formula  space group  system  theory  remark  result
β-silicon nitride  P6_3/m  point defect Pt_{i}  r2SCAN  this charge state isn't settled  distance between Pt and its nearest neighbor N in the +2 charge state 2.42 angstrom
GaAl7N8  Cm  Pt on Al's site, an ordered alloy, on the 2a site with 4 N neighbours at a mean 1.90 Å  r2SCAN  -  distance between Pt and its nearest neighbor N in the +3 charge state 1.94 angstrom; off-center distance of the Pt dopant, charge state +3 0.08 angstrom; distance between Pt and its nearest neighbor N in the +2 charge state 1.99 angstrom; off-center distance of the Pt dopant, charge state +2 0.10 angstrom; distance between Pt and its nearest neighbor N in the +1 charge state 2.03 angstrom; off-center distance of the Pt dopant, charge state +1 0.06 angstrom